Formula	Symmetry	Case	Theory	Remark	Result
exchange reaction RhCl3(g) + SiH(CH3)3(g) → RhHCl2(g) + SiCl(CH3)3(g)	-	-	CCSD(T)//ωB97X-D3(BJ)	not checked against measurements; a ground state's spin is unsure; a large T1 diagnostic	Δ_rH(298 K) -131.8 kJ/mol
(101) surface of α-cristobalite SiO2 with 4.9 Q³ silanols/nm²	-	band of the O-H stretch of weakly hydrogen-bonded OH bonded to Si (the lower in wavenumber of 2 such; one mode per cell) at the reacting site after the step O-Ru(C5H5)* + HCOOH → O-Ru(O2CH)* + CpH (earlier: RuCp2 binds at O-H and loses Cp as CpH), 1.6 nm² surface cell	PBEsol	the product may have lower forms	bond length averaged over the stretching bonds 0.985 Å
ditungsten nitride	I4_1/amd	migration of the In interstitial	r2SCAN	-	Q_B(In, TS) from Bader charge analysis 0.27 e; magnetic moment of In at the transition state 0 Bohr magnetons; transition-state relaxation volume 31.7 Å^3; shortest In-N interatomic distance at the saddle point 2.37 Å; shortest In-W interatomic distance at the saddle point 2.42 Å
diffusion of the Co self-interstitial along the coincidence interface of B20 CoSi(001) with Ta-terminated WC-type TaN(0001)	-	near-coincidence 8:21 cell, rotated through 0°, TaN layer under -0.5% and -1.5% in-plane strain	PBEsol	the same calculation in r2SCAN missed its lab check; an idealized interface; the defect's lowest form includes an antisite, and might come apart; not relaxed in its magnetic state; the interface was relaxed in a higher electronic state	segregation energy of the defect from the CoSi lattice interior (negative = trapped at the boundary) -3.24 eV
initially clean Al(100) surface with F at a coverage of 3.1 × 10¹⁴ cm⁻²	-	recoil ejection of AlF from the surface, kick along the outward normal to the group AlF as a whole with ligands that it shared with its neighbours, which has 7 Al-Al and 1 F-Al bonds to the surface and whose Al lies 3.82 Å below the highest atom, 1.27 nm² cell at 0 K	r2SCAN	this method missed its lab check on differences between elements' cohesive energies	unrelaxed removal energy of neutral AlF (all atoms fixed) 4.93 eV
polar orthorhombic (Pca21) HfO2 with S on 1.56% of the anion sites	-	stress-free, Hf32O63S cell	LDA	-	mean static dielectric constant at fixed strain 21.5; static dielectric constant along the long a axis at fixed strain 19.4; static relative permittivity ε_r along the b axis at constant strain 23.8; ε_cc(0) at fixed strain, c being the polar axis 21.2
Pca2₁ Hf0.5Zr0.5O2 with 6.25% Er on cation sites, compensated by vacancies on 1.56% of O sites	-	(001) film, 0% biaxial strain, Hf15Zr15Er2O63 SQS cell, homogeneous polarization switching via Pbcm with O crossing the cation planes	r2SCAN+rVV10	-	anion switching displacement relative to the cations (mean) 0.706 Å; effective charge of an anion over its travel -2.02 e
amorphous multicomponent oxide with In, Ga and Zn cations in a mole ratio of 3:1:2	-	O atom (of a hydroxyl; neighbours In at 2.21 Å (which has 5 O), In at 2.26 Å (6 O), In at 2.37 Å (6 O); H at 0.966 Å; 0.97 Å from the defect) at interstitial H (charge +1; as a hydroxyl; nearest metals Ga at 2.7 Å, In at 2.8 Å, In at 2.8 Å, In at 2.8 Å and Zn at 2.9 Å)	r2SCAN with a full core hole	such values missed their lab check; a learned potential made the glass; includes a lasting rearrangement of the glass	O K-edge XANES onset shift (same atom, with defect minus without) 1.07 eV; O K-edge XAS spectral centroid relative to that of the same atom in the absence of the defect 1.02 eV